Computed values

the study of a defect (r2SCAN+rVV10, against HSE06's band edges, with one trapped carrier's self-interaction removed) predicts that S on Cl's site in ThSnCl6 (P-6) has a defect's formation energy in mid-gap, under the growth that favours it of 0.19 eV.
PBE barriers and bonds in kinetic Monte Carlo predicts that Au/Pd(100) (ε = −2%, T = 310 K, F = 0.2 ML/s) has a log10 of the islands per cm² of 12.74 and a seed left bare at 1 ML of 4.79 %.
DFT-PBE predicts that KHf2Se4 (potassium hafnium selenide) (P2/m) has a volume of 28.8 Å³/atom.
PBEsol gives HfO2: polar orthorhombic HfO2 with 1 N, 1 Zr and 1 H added, and 1 Hf and 1 O removed, structure b05992 an energy from the start of 0.27 eV.
DFT-PBEsol gives Ce-doped {Y9Sr3}[Al6Mg2](Si5Al4Ga3)O48 a lattice constant of the host of 12.099 Å.
DFT-PBE gives the (11-21) surface of BaCa4Sb3 (P-31m) a surface energy of 0.54 J/m2.
DFT-r2SCAN predicts that CeRu2C2 (cerium ruthenium carbide) (Fddd) has a largest atomic moment of 0.84 μB, a magnetisation of 0.00 T, a size of the spin polarisation at Fermi level of 0.0 % and a lead of parallel spins over the best other order of -11 meV per magnetic atom.
r2SCAN+U gives trisodium orthovanadate (Fmm2) (spin polarisation off) a volume of 13.0 Å³/atom.
r2SCAN+rVV10 gives BeSbF5 (P4/n) a hole self-trapping energy of 1.53 eV and a depth of the self-trapped hole's level of 3.46 eV.
DFT-PBEsol gives Si(111) with mixed Br/CH3/H termination (1/3 ML each) under +3% strain a grafting energy of -0.162 eV per site.
DFT-PBE predicts that the Hf-containing Σ = 5 (310) CSL boundary in Ni has a work of separation of 4.41 J/m², a segregation energy of -1.83 eV per solute, an embrittling potency of -1.04 eV per solute and a segregation energy of the least bound solute of -1.83 eV.
r2SCAN+rVV10 gives the (1 0 0) surface of Cs3YAs2 (cesium yttrium arsenide) (Ibam) a surface energy of 0.22 J/m2.